Computed values

| compound | system | method | remark | harmonic free energy of adsorption at 10 Pa (200 °C) [eV] | harmonic free energy of adsorption at 10 Pa (300 °C) [eV] | harmonic free energy of adsorption at 10 Pa (400 °C) [eV] |
|---|---|---|---|---|---|---|
| CH3C(CH2)NH2 adsorbed on Al/Ni-terminated NiAl(110) | - | r2SCAN+rVV10//rev-vdW-DF2 | the same calculation in rev-vdW-DF2 missed its lab check on binding energies | 0.27 | 0.52 | 0.77 |
| Al(CH3)2Cp adsorbed on Al/Sc-terminated Al3Sc(111) | - | optB88-vdW//rev-vdW-DF2 | the same calculation in rev-vdW-DF2 missed its lab check on binding energies | -0.01 | 0.28 | 0.57 |
| BHF2 adsorbed on Mo(111) | - | rev-vdW-DF2 | this method missed its lab check on binding energies | 0.03 | 0.28 | 0.53 |
| cyclo[CH(SiH3)CHCHCHCH] adsorbed on Si-terminated C49-TiSi2(021) (axes a < c < b) | - | rev-vdW-DF2 | this method missed its lab check on binding energies | -0.17 | 0.17 | 0.50 |
| CH3CHCHCCH adsorbed on Al/Ir-terminated IrAl(110) | - | optB88-vdW//rev-vdW-DF2 | the same calculation in rev-vdW-DF2 missed its lab check on binding energies | -1.07 | -0.75 | -0.44 |
| atomic Br adsorbed on Si-terminated hexagonal MoSi2(10-11) | - | RPBE//rev-vdW-DF2 | the same calculation in rev-vdW-DF2 missed its lab check on binding energies; the surface itself rearranges | -1.52 | -1.31 | -1.10 |
| Al(N(CH3)2)2(acac)* on Al–Rh-terminated RhAl(110) | acac: acetylacetonate | rev-vdW-DF2 | this method missed its lab check on binding energies | -0.51 | -0.13 | 0.24 |
| cyclo[C(CH2CH3)CH2CH2CH2CH] adsorbed on Ru(10-15) | - | rev-vdW-DF2 | this method missed its lab check on binding energies | -0.83 | -0.54 | -0.25 |
| Cl atom adsorbed on the W(110) surface | - | RPBE//rev-vdW-DF2 | the same calculation in rev-vdW-DF2 missed its lab check on binding energies | -2.66 | -2.45 | -2.24 |
| CuCl adsorbed on θ-CuAl2(001) with Al termination | - | r2SCAN+rVV10//rev-vdW-DF2 | the same calculation in rev-vdW-DF2 missed its lab check on binding energies; some starts fell apart, so it may be short-lived | -2.45 | -2.21 | -1.97 |
| CF3CHO/Rh(211) adsorption system | - | rev-vdW-DF2 | this method missed its lab check on binding energies | -0.22 | 0.06 | 0.33 |
| HCN adsorbed on Si-terminated MnP-type RhSi(011) (axes b < a < c) | - | optB88-vdW//rev-vdW-DF2 | the same calculation in rev-vdW-DF2 missed its lab check on binding energies | 0.23 | 0.48 | 0.73 |
| N(CH3)3/Pt(111) adsorption system | - | r2SCAN+rVV10//rev-vdW-DF2 | the same calculation in rev-vdW-DF2 missed its lab check on binding energies | -0.40 | -0.14 | 0.12 |
| CH2NH adsorbate on CoSi2(111), Si-terminated | - | RPBE//rev-vdW-DF2 | the same calculation in rev-vdW-DF2 missed its lab check on binding energies | 0.49 | 0.76 | 1.03 |
| Ir(EtCp)(chd) adsorbed on Ir(111) | chd: 1,3-cyclohexadiene | optB88-vdW//rev-vdW-DF2 | the same calculation in rev-vdW-DF2 missed its lab check on binding energies | 0.02 | 0.32 | 0.62 |
| CH3NH2/HfSi(210) (Si termination, lattice parameters b < c < a) | - | optB88-vdW//rev-vdW-DF2 | the same calculation in rev-vdW-DF2 missed its lab check on binding energies | -0.28 | -0.04 | 0.19 |
| CH3C(CH2)CH3 on N/Ti-terminated TiN(100) | - | r2SCAN+rVV10//rev-vdW-DF2 | the same calculation in rev-vdW-DF2 missed its lab check on binding energies | 0.43 | 0.67 | 0.91 |
| AlH2I on Al-terminated γ-TiAl(110) | - | r2SCAN+rVV10//rev-vdW-DF2 | the same calculation in rev-vdW-DF2 missed its lab check on binding energies; a bond is so stretched that an adsorbate may be little more than its pieces; the slab's lower magnetic state isn't used | -1.14 | -0.87 | -0.61 |
| cyclo[C(CH2CH3)(SiCl3)CHCHCHCH] on Ru/Si-terminated CsCl-type RuSi(110) | - | rev-vdW-DF2 | this method missed its lab check on binding energies | 0.51 | 0.82 | 1.13 |
| CH3C(CH3)O adsorbed on Cu(111) | - | optB88-vdW//rev-vdW-DF2 | the same calculation in rev-vdW-DF2 missed its lab check on binding energies | 0.69 | 0.93 | 1.16 |
| SiHCl3 adsorbed on Si-terminated NiSi2(111) | - | r2SCAN+rVV10//rev-vdW-DF2 | the same calculation in rev-vdW-DF2 missed its lab check on binding energies | 0.78 | 1.02 | 1.25 |
| Br* on Si-terminated tetragonal WSi2(112) | - | RPBE//rev-vdW-DF2 | the same calculation in rev-vdW-DF2 missed its lab check on binding energies | -1.95 | -1.75 | -1.55 |
| SiI2 adsorbed on Ni/Si-terminated NiSi(111) | - | optB88-vdW//rev-vdW-DF2 | the same calculation in rev-vdW-DF2 missed its lab check on binding energies; the surface itself rearranges; a bond is so stretched that an adsorbate may be little more than its pieces; some starts fell apart, so it may be short-lived | -1.28 | -1.01 | -0.74 |
| CH4 on Co/Si-terminated CoSi(100) | - | r2SCAN+rVV10//rev-vdW-DF2 | the same calculation in rev-vdW-DF2 missed its lab check on binding energies; the slab's lower magnetic state isn't used | 0.60 | 0.78 | 0.95 |
| TaBr4 adsorbed on N-terminated ε-TaN(10-11) | - | r2SCAN+rVV10//rev-vdW-DF2 | the same calculation in rev-vdW-DF2 missed its lab check on binding energies; some starts fell apart, so it may be short-lived | -4.23 | -3.93 | -3.64 |
| Al(N(CH3)2)I2 adsorbed on Al-terminated Al3Ti(110) | - | RPBE//rev-vdW-DF2 | the same calculation in rev-vdW-DF2 missed its lab check on binding energies | 0.13 | 0.43 | 0.72 |
| AlCl3 on Al/Co-terminated CoAl(110) | - | r2SCAN+rVV10//rev-vdW-DF2 | the same calculation in rev-vdW-DF2 missed its lab check on binding energies; some starts fell apart, so it may be short-lived; the slab's lower magnetic state isn't used | -0.84 | -0.60 | -0.36 |
| cyclopentadiene (C5H6) on the mixed Hf/N termination of HfN(100) | - | r2SCAN+rVV10//rev-vdW-DF2 | the same calculation in rev-vdW-DF2 missed its lab check on binding energies; the program warned about an electronic state | -0.94 | -0.67 | -0.39 |
| TaCl5 adsorbate on Al3Ta(110), Al-terminated | - | rev-vdW-DF2 | this method missed its lab check on binding energies | -0.93 | -0.66 | -0.39 |
| CH3Cl adsorbed on Si-terminated IrSi(011) (axes b < a < c) | - | rev-vdW-DF2 | this method missed its lab check on binding energies | 0.59 | 0.80 | 1.00 |
| MoOBr3 adsorbed on the Mo/N-terminated (001) surface of β-Mo2N | - | rev-vdW-DF2 | this method missed its lab check on binding energies | -4.09 | -3.77 | -3.45 |
| CH3Br adsorbate on Mo3Si(110), Si-terminated | - | optB88-vdW//rev-vdW-DF2 | the same calculation in rev-vdW-DF2 missed its lab check on binding energies | 0.50 | 0.72 | 0.93 |